Within hybrid DFT (HSE06), a neutral O interstitial in NaAg2BiBr6 in R3 (30-atom cell, from the pure elements) (remark: doubtful: it includes the strain energy of another functional's geometry) is found to have a defect formation energy of 0.69 eV.
A neutral As vacancy (site 4 of 4) in Ga2Al2PAs3 in Cm (32-atom cell, from the pure elements) was studied in hybrid DFT (HSE06) (remark: doubtful: it includes the strain energy of another functional's geometry), where its defect formation energy equals 4.30 eV.